At the r²SCAN+rVV10 level, the reaction Hf(NMe2)4 → Hf(NMe2)3* + NMe2* (Hf(NMe2)4 = tetrakis(dimethylamido)hafnium) at a full inhibitor layer of aniline (bound by aniline → C6H6N* + ½ H2; 2.7 per nm²) on clean (110) surface of tungsten (1.48 nm² surface unit cell) (remark: the inhibitors move aside, over an unknown barrier) shows a length of the reacting Hf–N bond in the transition-state structure of 3.06 Å and a length of the reacting N–W bond in the transition-state structure of 2.40 Å.
At the transition-state theory on optB88-vdW//r²SCAN+rVV10 level, the reaction O-H* + MoO2Cl2 → O-MoOCl2(OH)* on Si0.5Ge0.5(100) whose mixed Si-Ge dimers bear OH on Si and H on Ge, on alternating sides of the row (1.22 nm² supercell, gas pressure 10 Pa) (remark: r2SCAN+rVV10 missed its lab check on sticking probabilities; a lower, reacted state exists; one random arrangement of the alloy; the product can fall back, so it assumes a further step that takes 1 s; with estimated vibrations) shows a log10(r_net / s⁻¹) per site at 150 °C, competing reactions neglected of -1.4, a log10(r_net / s⁻¹) per site at 250 °C, competing reactions neglected of -3.8, a log10(r_net / s⁻¹) per site at 350 °C, competing reactions neglected of -5.5 and a log10(r_net / s⁻¹) per site at 450 °C, competing reactions neglected of -6.7.